First-principles data

- slab model of the orthorhombic Pca21 Hf₀.₅Zr₀.₅O₂ (001) surface (free-standing, 6 cation layers), polar axis c, Hf and Zr in alternate planes, 1×2 cell, with 2 × (OH⁻ added on the positive face and H⁺ added on the negative face), doped with 1 N for O and 1 F for O per 53 Å² cell, dopants in the outermost cation layer at the polarization's negative face: one-shot HSE06 on r2SCAN+rVV10 orbitals and geometries (remark: the same calculation in r2SCAN+rVV10 missed its lab check) segregation energy relative to the middle of the film (negative if favorable) -1.578 eV per N
- substrate-free ZrO₂ film 6 cation layers thick, cut parallel to the (101) plane of the tetragonal P42/nmc crystal, indexed on a 3.6 × 3.6 × 5.2 Å cell, with 2 H2O taken up on each face, doped with 2 N for O and 1 O vacancy per 45 Å² cell, dopants in the second cation layer: r2SCAN+rVV10 (remark: this method missed its lab check; includes a lasting rearrangement of the host) segregation energy relative to the middle of the film (negative if favorable) -0.371 eV per N